RPBE//r2SCAN+rVV10 gives the reaction H* + H* → H2(g) (recombinative desorption) at the two atoms of one dimer (Si-H and Si-H) on otherwise pristine Si(001)-2×1 surface except for one As atom located just underneath the site (2.36 nm² cell) (remark: r2SCAN+rVV10 missed its lab check on barriers) an activation energy barrier (E_a) of 2.47 eV and a barrier for the back reaction of the adsorbed products of 0.75 eV.

G0W0 from r2SCAN gives free-standing monolayer InSe a calculated forbidden energy gap of 3.02 eV.